Crystal; Space group; Case; Functional; Result; experiment
KSrCO₃F; P6̄m2; biaxially strained by +2% in the (0001) plane, cell otherwise fixed; GLLB-SC; conduction-band effective mass 0.65 mₑ; -
ZrNbN₂; P6̄m2; (0001)-plane biaxial strain: +0.5%; MACE-MPA-0 (machine-learned potential); average volume per atom 11.5 Å³ per atom; -
PbCdTe₂; R3̄m; (112̄0)-plane biaxial strain: +0.5%; GGA-PBEsol; "electronic DOS in a window of about ±0.2 eV centered on the Fermi energy 0.136 states/eV per atom; strain energy per atom 0.298 meV/atom; average in-plane normal stress (+ tensile, − compressive) 0.376 GPa"; -
Ag2S; Pn-3m; -; r²SCAN; directional harmonic mean hole mass ⟨1/mh*⟩⁻¹ 0.632 mₑ; Ag2S (α, acanthite, P21/c): hole mass 1.096 m_e (polycrystal)